| compound | space group | case | theory | remark | result | measured |
|---|---|---|---|---|---|---|
| Na3SbO | P-1 | - | r2SCAN+rVV10 | - | ρ 2.92 g/cm³; E_coh 2.86 eV/atom | - |
| Rh2SiSb (101) | P2_1/m | - | PBEsol | - | WF 4.62 eV | - |
| NaHgVO4 | Imma | - | r2SCAN+U | - | average volume per atom 13.5 A^3/atom | - |
| Cs2NaAcH6 | Fm-3m | - | DD-r2SCANH with spin-orbit coupling | - | computed bandgap 4.35 eV | - |
| UO2(SO4) | C2/m | - | r2SCAN+rVV10 | - | energy per unit area required to peel a layer from the bulk 14.5 meV/Å²; E_exf (no vdW term) 2.2 meV/Å² | - |
| Cs7Sc15S18 | R-3 | - | r2SCAN+rVV10 | - | average volume per atom 32.2 A^3/atom | - |
| Bi2WO6 | P2_12_12_1 | - | HSE06 | - | computed direct gap E_g^dir 3.74 eV; ρ 8.84 g/cm³; E_hull (compound itself excluded from the hull) 57 meV per atom | Bi2WO6 (Pca21): density = 9.5 g/cm³ |
| Tc3C2 | R-3m | - | r2SCAN | - | net magnetic moment μ 0.00 μB/atom | - |
| TaFeRuAl | F-43m | (111) surface, no spin | r2SCAN | may be polar | surface energy σ 3.59 J m⁻² | - |
| K4Na14Ba9O18 | P-3m1 | - | r2SCAN+rVV10 | - | computed bandgap 2.87 eV | - |
| Ta2RuAu | P4/mmm | - | r2SCAN | - | shear modulus 60 GPa; E-modulus 166 GPa | - |
| NaBiO3 | Pnma | - | r2SCAN | - | ΔE_f -1.24 eV/atom | - |